First-principles data

GeVO4 (I41md), temperature: 300 by Boltzmann equation in the hybrid HSE06 → average phonon linewidth-to-frequency ratio at 300 K from the Boltzmann transport equation with HSE06 1.87 %
V2BrClF4 (P2/m), temperature: 300 by Boltzmann equation in the hybrid HSE06+D3 → average phonon linewidth-to-frequency ratio at 300 K from the Boltzmann transport equation with HSE06 2.31 %, off-diagonal share of the lattice thermal conductivity at 300 K in an HSE06 BTE calculation 5.56 %
Mg2FeGaAl2O8 (#44), temperature: 300 by Boltzmann equation in the hybrid HSE06 → average phonon linewidth-to-frequency ratio at 300 K from the Boltzmann transport equation with HSE06 0.79 %, off-diagonal share of the lattice thermal conductivity at 300 K in an HSE06 BTE calculation 1.72 %
Cs6CdIn6Sn6 (#148), temperature: 300 by Boltzmann equation in the hybrid HSE06 → average phonon linewidth-to-frequency ratio at 300 K from the Boltzmann transport equation with HSE06 8.55 %